First-principles data

formula & space group & system & method & remark & result \\
\hline
tetragonal Ga$_{4}$N$_{2}$AsSb & P$\bar{4}$m2, No. 115 & - & MS-B86bl & - & electronic DOS in a window of about ±0.2 eV centered on the Fermi energy 0.254 states/eV per atom \\
monoclinic MnCa$_{2}$SbO$_{6}$ & C2/m, No. 12 & +3.6% shear, axes [001] and [010] & DFT (r2SCAN) & not the ground state & calculated VBM–CBM gap 0.7 eV \\
hexagonal AlMgB$_{4}$ & P6/mmm, No. 191 & - & DFT (r2SCAN) & - & electronic DOS in a window of about ±0.2 eV centered on the Fermi energy 0.105 states/eV per atom \\
cubic RhCoMnHf & F$\bar{4}$3m, No. 216 & uniaxial strain ε = +0.5% along [001] & PBEsol+DMFT & - & calculated VBM–CBM gap 0.0 eV \\